First-principles data

We ran r2SCAN on r2SCAN+rVV10 geometries on a surface Y atom (bonded to 5 O, and to F of the adsorbate; 0.9 Å below the adsorbate-free surface's top heavy atom; one of 2 alike) beside reacted MoF6 (split into F5Mo (on O and Y) and F (on Y)) on uncovered (111) face of Y$_{2}$O$_{3}$ in its bixbyite form (coverage = 0.52/nm2) (remark: other products may be lower) and found that its Bader charge of Y (ground state) is 2.24 e, its Bader charge of Y (with the core hole, counting its charge) is 2.55 e and its range of the initial-state Y 3d5/2 shifts over the like atoms (highest less lowest) is 0.24 eV.